DFT results

Mn3PtS8 (R-3m); PBEsol+DMFT; largest screened d-shell local moment in the paramagnetic phase 3.194 μ_B; max. instantaneous d moment 3.421 μ_B
La2Au3Zn6 (P31m), neutral Zn vacancy (8-fold site), 33-atom cell; HSEsol; DOS near E_F (about ±0.4 eV) 0.510 states/eV per atom
A15 CoV3, As_Co, 1 of 8 replaced; HSE06 hybrid DFT (remark: doubtful: the average over energy may be far from the value at the Fermi level itself, and can even change the other way); DOS near E_F (about ±0.4 eV) 0.574 states/eV per atom
MgIn2Se4 (I-42m), (101) surface, 20.7 Å film; HSE12; electron affinity 4.58 eV